Simulation summary

Ga2PtCa [Cmcm, no. 63]
functional: r²SCAN
lattice constant a: 4.253 Å
lattice constant b: 10.24 Å
lattice constant c: 7.011 Å
density: 8.146 g/cm³
mean distance to the nearest neighbour: 2.667 Å
shortest distance between two atoms: 2.593 Å

ordered BaAg2Sb0.5As1.5 [C222, no. 21], Pb_As center (5-fold site), 1 in 9
functional: PBEsol
lattice constant a: 6.577 Å
lattice constant b: 6.553 Å
lattice constant c: 11.05 Å
mean distance from the doped site to its 5 nearest neighbours: 2.847 Å
change in volume per atom: 2.000 %

rock-salt barium polonide
functional: r²SCAN
lattice constant a: 7.202 Å
observed: a = 7.119 Å (NaCl type, 298 K)

AuAcAsH [P3m1, no. 156]
functional: r²SCAN
lattice constant a: 4.460 Å
lattice constant c: 4.679 Å

ordered ZrPtGa0.5Al0.5 [Amm2, no. 38]
functional: r²SCAN
lattice constant a: 5.945 Å
lattice constant b: 4.474 Å
lattice constant c: 7.758 Å
density: 10.77 g/cm³
mean distance to the nearest neighbour: 2.706 Å
mean distance from Pt to its 11 nearest neighbours: 2.872 Å

Ti8C3N5 [P-1, no. 2]
functional: r²SCAN
lattice constant a: 3.015 Å
lattice constant b: 5.224 Å
lattice constant c: 10.02 Å

Ni2Co5Mn [P4/mmm, no. 123]
functional: r²SCAN
lattice constant a: 3.480 Å
lattice constant c: 7.321 Å

stannite-type HgCu2SiTe4
functional: r²SCAN
lattice constant a: 6.152 Å
lattice constant c: 11.84 Å
observed: a = 6.092, c = 11.831 Å (stannite, 300 K)